| crystal | space group | theory | result |
|---|---|---|---|
| BeSiP$_2$ | Amm2 | PET-OMat-S (machine-learned potential) | Voigt–Reuss–Hill shear modulus 61.65 GPa; Hill Young's modulus E$_H$ 149.7 GPa; ν$_H$ 0.215; polycrystalline P-wave velocity 8.336 km s⁻¹; transverse wave speed c$_T$ in a polycrystalline solid 5.025 km s⁻¹; elastic Debye temperature θ$_D$ 645.4 K |
| LaHBrI | P$\bar{3}$m1 | rev-vdW-DF2 | Voigt–Reuss–Hill shear modulus 15.36 GPa; Hill Young's modulus E$_H$ 37.97 GPa; C$_{11}$ 75.43 GPa; C$_{12}$ 17.91 GPa; C$_{13}$ 8.05 GPa |
| Nb11W | Cmmm | PET-OMat-S (machine-learned potential) | Voigt–Reuss–Hill shear modulus 14.08 GPa; Hill Young's modulus E$_H$ 41.15 GPa; ν$_H$ 0.461; polycrystalline P-wave velocity 4.610 km s⁻¹; transverse wave speed c$_T$ in a polycrystalline solid 1.235 km s⁻¹; elastic Debye temperature θ$_D$ 159.9 K |
| LiYbAu$_2$P$_2$ | P$\bar{3}$m1 | PET-OMat-S (machine-learned potential) | Voigt–Reuss–Hill shear modulus 16.75 GPa; Hill Young's modulus E$_H$ 45.82 GPa; C$_{11}$ 167.6 GPa; C$_{12}$ 91.44 GPa; C$_{13}$ 18.77 GPa; C$_{33}$ 51.21 GPa |
| CoPd5C2 | C2 | MACE-MPA-0 (machine-learned potential) | Voigt–Reuss–Hill shear modulus 33.74 GPa; Hill Young's modulus E$_H$ 93.71 GPa; ν$_H$ 0.389; polycrystalline P-wave velocity 4.334 km s⁻¹; transverse wave speed c$_T$ in a polycrystalline solid 1.849 km s⁻¹; elastic Debye temperature θ$_D$ 265.1 K |
| TaIr$_2$ | Cmcm | PET-OMat-S (machine-learned potential) | Voigt–Reuss–Hill shear modulus 140.0 GPa; Hill Young's modulus E$_H$ 359.9 GPa; ν$_H$ 0.285; polycrystalline P-wave velocity 4.817 km s⁻¹; transverse wave speed c$_T$ in a polycrystalline solid 2.641 km s⁻¹; elastic Debye temperature θ$_D$ 350.9 K |
| Rb$_3$KCu$_2$As$_2$ | Pm | PET-MAD-S 1.6+D3(BJ) (machine-learned potential) | Voigt–Reuss–Hill shear modulus 10.47 GPa; Hill Young's modulus E$_H$ 27.39 GPa; ν$_H$ 0.308; polycrystalline P-wave velocity 3.050 km s⁻¹; transverse wave speed c$_T$ in a polycrystalline solid 1.605 km s⁻¹; elastic Debye temperature θ$_D$ 173.4 K |
| GdAgOSe | P4/nmm | SevenNet-l3i5 (machine-learned potential) | Voigt–Reuss–Hill shear modulus 27.08 GPa; Hill Young's modulus E$_H$ 71.91 GPa; C$_{11}$ 130.6 GPa; C$_{12}$ 63.79 GPa; C$_{13}$ 44.83 GPa; C$_{33}$ 82.79 GPa |
| Ba2ZnSeO6 | Fm-3m | PET-OMat-S (machine-learned potential) | Voigt–Reuss–Hill shear modulus 44.16 GPa; Hill Young's modulus E$_H$ 117.9 GPa; C$_{11}$ 139.2 GPa; C$_{12}$ 109.0 GPa; C$_{44}$ 87.26 GPa; ν$_H$ 0.335 |
| TiZrAl$_4$ | F$\bar{4}$3m | PET-OMAD-S (machine-learned potential) | Voigt–Reuss–Hill shear modulus 83.58 GPa; Hill Young's modulus E$_H$ 198.4 GPa; C$_{11}$ 223.6 GPa; C$_{12}$ 46.54 GPa; C$_{44}$ 80.43 GPa; ν$_H$ 0.187 |
| KGa$_6$ | Pm$\bar{3}$m | N12 | Voigt–Reuss–Hill shear modulus 9.40 GPa; Hill Young's modulus E$_H$ 25.66 GPa; C$_{11}$ 78.81 GPa; C$_{12}$ 8.17 GPa; C$_{44}$ 2.12 GPa; ν$_H$ 0.365 |
| SrMgLa$_2$O$_5$ | Immm | MACE-MPA-0 (machine-learned potential) | Voigt–Reuss–Hill shear modulus 40.63 GPa; Hill Young's modulus E$_H$ 108.2 GPa; ν$_H$ 0.332; polycrystalline P-wave velocity 5.352 km s⁻¹; transverse wave speed c$_T$ in a polycrystalline solid 2.686 km s⁻¹; elastic Debye temperature θ$_D$ 360.6 K |